Formula & Case & Method & Remark & Vibrational frequency in the harmonic approximation [1/cm] & ν$_{anh}$ (Morse estimate) [1/cm] & Harmonic wavenumber with deuterium substituted for hydrogen [1/cm] \\
\hline
alpha-cristobalite SiO$_{2}$ (101) surface carrying 4.9 × 10¹⁴ single silanols/cm² & band of the O-H stretch of OH bonded to Si (one mode per cell) at the reacting site after the step O-H* + SiMe3(OEt) → O-SiMe2(OEt)* + CH4, cell area 1.6 nm² & r2SCAN+rVV10 & such values missed their lab check in r2SCAN+rVV10; the product may have lower forms & 3792 & 3604 & 2762 \\